Computed values

[LDA] CdZn3S2Se2 in Cm, (010) surface, 7.9 Å film: valence band maximum below the vacuum level = 6.0 eV
[PBEsol] Sr2ZnPAs in Cmc21, (110) surface, 4.1 Å film: valence band maximum below the vacuum level = 3.2 eV